{"formula": "Mg3TiNi2", "sg": "Fd-3m", "xc": "r²SCAN", "Bader volume averaged over Mg sites [Å3]": 7.8, "Bader volume averaged over Ti sites [Å3]": 12.0, "Bader volume averaged over Ni sites [Å3]": 30.6}
{"formula": "LiGa2SnBr5", "sg": "Cmc2_1, #36", "xc": "r2SCAN+rVV10", "Bader volume averaged over Li sites [Å3]": 3.7, "Bader volume averaged over Ga sites [Å3]": 24.3, "Bader volume averaged over Sn sites [Å3]": 24.8, "Bader volume averaged over Br sites [Å3]": 35.6}
{"formula": "Yb3AuIn3Ge2", "sg": "P-62m, #189", "xc": "r²SCAN", "Bader volume averaged over Yb sites [Å3]": 17.4, "Bader volume averaged over Au sites [Å3]": 26.8, "Bader volume averaged over In sites [Å3]": 23.1, "Bader volume averaged over Ge sites [Å3]": 28.4}
{"formula": "ordered Hf0.25Zr0.75N", "sg": "R-3m, #166", "xc": "r²SCAN", "Bader volume averaged over Hf sites [Å3]": 11.0, "Bader volume averaged over Zr sites [Å3]": 11.5, "Bader volume averaged over N sites [Å3]": 12.5}
{"formula": "BaWN3", "sg": "P1, #1", "xc": "r²SCAN", "Bader volume averaged over Ba sites [Å3]": 22.9, "Bader volume averaged over W sites [Å3]": 11.8, "Bader volume averaged over N sites [Å3]": 14.4}
{"formula": "CaNiCuAl", "sg": "R3m, #160", "xc": "r²SCAN", "Bader volume averaged over Ca sites [Å3]": 15.2, "Bader volume averaged over Ni sites [Å3]": 24.4, "Bader volume averaged over Cu sites [Å3]": 22.7, "Bader volume averaged over Al sites [Å3]": 12.2}
{"formula": "Ba2P2TeO9", "sg": "P-1, #2", "xc": "r²SCAN", "Bader volume averaged over Ba sites [Å3]": 24.2, "Bader volume averaged over P sites [Å3]": 2.8, "Bader volume averaged over Te sites [Å3]": 18.5, "Bader volume averaged over O sites [Å3]": 15.7}
{"formula": "K2BaSbF", "sg": "P4/mmm, #123", "xc": "r2SCAN+rVV10", "Bader volume averaged over K sites [Å3]": 21.0, "Bader volume averaged over Ba sites [Å3]": 29.6, "Bader volume averaged over Sb sites [Å3]": 62.0, "Bader volume averaged over F sites [Å3]": 15.4}
{"formula": "BaBiAlSe4", "sg": "P2_1/m, #11", "xc": "r2SCAN+rVV10", "Bader volume averaged over Ba sites [Å3]": 28.0, "Bader volume averaged over Bi sites [Å3]": 24.1, "Bader volume averaged over Al sites [Å3]": 5.6, "Bader volume averaged over Se sites [Å3]": 35.9}
{"formula": "CaPdAs", "sg": "P6_3/mmc, #194", "xc": "r²SCAN", "Bader volume averaged over Ca sites [Å3]": 13.9, "Bader volume averaged over Pd sites [Å3]": 23.9, "Bader volume averaged over As sites [Å3]": 26.3}
{"formula": "Tl2DyBiSe4", "sg": "P2/m", "xc": "r2SCAN+rVV10", "Bader volume averaged over Tl sites [Å3]": 30.5, "Bader volume averaged over Dy sites [Å3]": 16.8, "Bader volume averaged over Bi sites [Å3]": 23.6, "Bader volume averaged over Se sites [Å3]": 32.7}
{"formula": "Ra4Mn3AmO12", "sg": "R-3m", "xc": "r2SCAN+U", "Bader volume averaged over Ra sites [Å3]": 25.2, "Bader volume averaged over Mn sites [Å3]": 6.7, "Bader volume averaged over Am sites [Å3]": 14.9, "Bader volume averaged over O sites [Å3]": 12.9}
{"formula": "Ba2EuCl7", "sg": "P2_1/c, #14", "xc": "r2SCAN+rVV10", "Bader volume averaged over Ba sites [Å3]": 25.7, "Bader volume averaged over Eu sites [Å3]": 17.0, "Bader volume averaged over Cl sites [Å3]": 30.0}
{"formula": "Sr2Zn3F10", "sg": "C2/m", "xc": "r²SCAN", "Bader volume averaged over Sr sites [Å3]": 16.9, "Bader volume averaged over Zn sites [Å3]": 8.3, "Bader volume averaged over F sites [Å3]": 13.0}
{"formula": "LaCeNiSe4", "sg": "P2_1/m, #11", "xc": "r²SCAN", "Bader volume averaged over La sites [Å3]": 21.5, "Bader volume averaged over Ce sites [Å3]": 20.5, "Bader volume averaged over Ni sites [Å3]": 13.1, "Bader volume averaged over Se sites [Å3]": 28.6}
{"formula": "ScCr2B2", "sg": "I4/mmm, #139", "xc": "r²SCAN", "Bader volume averaged over Sc sites [Å3]": 9.2, "Bader volume averaged over Cr sites [Å3]": 10.7, "Bader volume averaged over B sites [Å3]": 11.3}
{"formula": "CoRh4Ga5", "sg": "P4/mmm, #123", "xc": "r²SCAN", "Bader volume averaged over Co sites [Å3]": 12.2, "Bader volume averaged over Rh sites [Å3]": 16.2, "Bader volume averaged over Ga sites [Å3]": 11.0}
{"formula": "La6C2NCl3", "sg": "C2/m, #12", "xc": "r²SCAN", "Bader volume averaged over La sites [Å3]": 23.3, "Bader volume averaged over C sites [Å3]": 19.1, "Bader volume averaged over N sites [Å3]": 16.1, "Bader volume averaged over Cl sites [Å3]": 27.6}
{"formula": "Sr2Pd4Sb3P", "sg": "P-4m2, #115", "xc": "r²SCAN", "Bader volume averaged over Sr sites [Å3]": 19.1, "Bader volume averaged over Pd sites [Å3]": 21.6, "Bader volume averaged over Sb sites [Å3]": 25.5, "Bader volume averaged over P sites [Å3]": 21.5}
{"formula": "La4PdAu3", "sg": "Pmm2, #25", "xc": "r²SCAN", "Bader volume averaged over La sites [Å3]": 23.7, "Bader volume averaged over Pd sites [Å3]": 28.8, "Bader volume averaged over Au sites [Å3]": 31.4}
{"formula": "Hf2VZn", "sg": "P4/mmm, #123", "xc": "r²SCAN", "Bader volume averaged over Hf sites [Å3]": 17.7, "Bader volume averaged over V sites [Å3]": 18.2, "Bader volume averaged over Zn sites [Å3]": 19.5}
{"formula": "La2Ni4PtGe3", "sg": "P-4m2", "xc": "r²SCAN", "Bader volume averaged over La sites [Å3]": 20.3, "Bader volume averaged over Ni sites [Å3]": 14.2, "Bader volume averaged over Pt sites [Å3]": 21.1, "Bader volume averaged over Ge sites [Å3]": 17.8}
{"formula": "MgTiPdZn", "sg": "F-43m, #216", "xc": "r²SCAN", "Bader volume averaged over Mg sites [Å3]": 5.4, "Bader volume averaged over Ti sites [Å3]": 11.3, "Bader volume averaged over Pd sites [Å3]": 26.1, "Bader volume averaged over Zn sites [Å3]": 19.7}
{"formula": "K3ScP2", "sg": "Ibam, #72", "xc": "r2SCAN+rVV10", "Bader volume averaged over K sites [Å3]": 25.1, "Bader volume averaged over Sc sites [Å3]": 12.3, "Bader volume averaged over P sites [Å3]": 49.6}